[PET-OMat-S (machine-learned potential)] AlZn₄Sc₅ (space group P4/mmm, #123) (remark: without LO-TO splitting): ω_max(Γ) = 268 cm^-1
[GGA-PBEsol] CdCaBaPAs (space group Cmc2₁, #36) (remark: without LO-TO splitting): ω_max(Γ) = 263 cm^-1
[MACE-MPA-0 (machine-learned potential)] Ti2Mo6Al (space group C2/m) (remark: without LO-TO splitting): ω_max(Γ) = 305 cm^-1
[GGA-PBEsol] Fe₇Zr₆ (space group R-3m, #166) (remark: without LO-TO splitting): ω_max(Γ) = 287 cm^-1
[PET-MAD-S 1.6 (machine-learned potential)] Hf2TiN (space group Immm) (remark: without LO-TO splitting): ω_max(Γ) = 634 cm^-1
[GGA-PBEsol] Sn₄Ni₂Co (space group C2/m, #12) (remark: without LO-TO splitting): ω_max(Γ) = 259 cm^-1
[GGA-PBEsol] MnPt5Ni6 (space group Cmmm) (remark: without LO-TO splitting): ω_max(Γ) = 254 cm^-1
[GGA-PBEsol] Y2SiSe (space group I41/amd) (remark: without LO-TO splitting): ω_max(Γ) = 289 cm^-1
[LDA] Ga₂S₂Te (space group R-3m, #166) (remark: without LO-TO splitting): ω_max(Γ) = 318 cm^-1
[MACE-MPA-0 (machine-learned potential)] NbTiSi₄ (space group C2/m, #12) (remark: without LO-TO splitting): ω_max(Γ) = 396 cm^-1
[SevenNet-l3i5 (machine-learned potential)] ZnNbSc₂ (space group P4/mmm, #123) (remark: without LO-TO splitting): ω_max(Γ) = 235 cm^-1
[GGA-PBEsol] Cu₄Sc₃Si₂ (space group P-62m, #189) (remark: without LO-TO splitting): ω_max(Γ) = 371 cm^-1